InAl4N2As3 (space group #119) / MS-PBEl / atomic volume: 17.9 A^3/atom
BaSc2Te4O12 (space group #2), -3.6% uniaxial strain parallel to [100] / r2SCAN / atomic volume: 16.9 A^3/atom